DFT results

rhombohedral Sr6YAl(BO3)6 [R-3], substitutional Be on the B site by r²SCAN with HSE06 band edges -> unpaired electron number in the q = +1 state 0.00, unpaired electron number in the q = 0 state 1, unpaired electron number in the q = -1 state 0.00
tetragonal NdOCl [P4/nmm], substitutional Fe on the Nd site by hybrid DFT (HSE06) (remark: 4f levels left out) -> (+1/0) defect level above the top of the valence band 1.57 eV, donor ionization energy (+1/0) 4.50 eV, acceptor ionization energy (0/-1) 2.46 eV, (0/-1) defect level below the bottom of the conduction band 3.60 eV, (-1/-2) defect level above the top of the valence band 6.03 eV, (-1/-2) defect level below the bottom of the conduction band 0.03 eV